First-principles data

Calculations on LiCaB9 (space group C2/m) with r2SCAN meta-GGA yield a magnetic moment of 0.00 Bohr magnetons per atom.
With r2SCAN+rVV10, we obtain for Mg2HgZn2Se5 (space group I-4m2) a magnetic moment of 0.00 Bohr magnetons per atom.
With r2SCAN meta-GGA, we obtain for Pb2U3O11 (space group Cm) a magnetic moment of 0.00 Bohr magnetons per atom.
Calculations on CoRh2 (space group P-62m) with r2SCAN meta-GGA yield a magnetic moment of 1.23 Bohr magnetons per atom.
Calculations on Ca3Ga3Ge2SbO14 (space group P321) with r2SCAN meta-GGA yield a magnetic moment of 0.00 Bohr magnetons per atom.
Calculations on Tl2Hf5N4 (space group R-3m) with r2SCAN meta-GGA yield a magnetic moment of 0.00 Bohr magnetons per atom.
Calculations on Be27PoS26 (space group R3m) with r2SCAN meta-GGA yield a magnetic moment of 0.00 Bohr magnetons per atom.
Calculations on BaTa3W3N9 (space group P31m) with r2SCAN meta-GGA (remark: the magnetic order is undecided) yield a magnetic moment of 0.08 Bohr magnetons per atom.
Calculations on Os3Ir7Al11 (space group Cmmm) with r2SCAN meta-GGA yield a magnetic moment of 0.00 Bohr magnetons per atom.
With r2SCAN+rVV10, we obtain for KTaN2 (space group P4/nmm) a magnetic moment of 0.00 Bohr magnetons per atom.
With r2SCAN meta-GGA, we obtain for Ba13Ta16O48 (space group P4/mmm) a magnetic moment of 0.00 Bohr magnetons per atom.
Calculations on ScNbFe3Ni (space group R3m) with r2SCAN meta-GGA yield a magnetic moment of 0.00 Bohr magnetons per atom.